Simulation summary

elementary step Al(CH₃)F₂* + * → Al(CH₃)F* + F* on Pt(111)
functional: optB88-vdW//rev-vdW-DF2
remark: the same calculation in rev-vdW-DF2 missed its lab check; a bond is so stretched that an adsorbate may be little more than its pieces; the top lies below the separated reactants or products
Ea from the adsorbed reactant: 1.43 eV

the reaction Ti(N(CH3)2)2Cl2* → Ti(N(CH3)2)Cl2* + N(CH3)2* on Al-terminated Al3Ti(110) precovered with 2.9 CH3CH(CH2)CH3 per nm², 1.4 nm² cell
functional: optB88-vdW//rev-vdW-DF2
remark: the same calculation in rev-vdW-DF2 missed its lab check on clean surfaces' barriers; the layer rearranges into a higher form than its reference, and a lower one may exist; the search may have missed a lower arrangement of the layer
Ea from the adsorbed reactant: 0.73 eV
ETS relative to the gas-phase reactant: -0.54 eV
ETS(covered) − ETS(clean), both relative to the gas phase: 1.04 eV